Simulation summary

## H-covered GaN(0001), neutral P atom on N's site, H on three top atoms in four, 1.05 nm² cell
r²SCAN+rVV10 results
average P–host bond length for P in the second atomic layer: 2.28 angstrom
mean P-host bond distance (P in the 6th atomic layer): 2.20 angstrom